Computed values

[hybrid DFT (HSE06)] HfSSe, nanosheet: theoretical widest gap in the density of states around EF = 1.462 eV, theoretical HOMO-LUMO energy gap ΔEHL = 1.462 eV
[HSE06@PBE] Ga2TeSe, sheet: theoretical widest gap in the density of states around EF = 2.135 eV, theoretical HOMO-LUMO energy gap ΔEHL = 2.135 eV
[HSE06@PBE] trigonal ZnCdMg2O4 in P3m1, point defect Zn_Cd^× (site 2 of 2), 48-atom cell: theoretical widest gap in the density of states around EF = 2.136 eV, theoretical HOMO-LUMO energy gap ΔEHL = 2.136 eV
[DFT-PBEsol] In2Si2O7 in C2/m, Sb substituting for Si, 1 in 6: theoretical widest gap in the density of states around EF = 1.700 eV, theoretical HOMO-LUMO energy gap ΔEHL = 0.000 eV